Calculated properties

tetragonal CoMn [P4/mmm] by PBEsol (remark: doubtful: it relaxed to a cell whose proportions differ from the given one's by over 8%) => magnetization M 0.00 μB per atom